First-principles data

CuIrFe4Ge2 (P-4m2, No. 115) by OFR2 -> D(E) averaged from about 0.2 eV below to about 0.2 eV above EF 0.618 states/eV per atom, spin polarization P close to the Fermi level -40.92 %, maximum local spin moment 2.478 Bohr magnetons
SnGeGa4Se8 (R3m, No. 160) by GGA-PBEsol -> calculated energy band gap 0.00 eV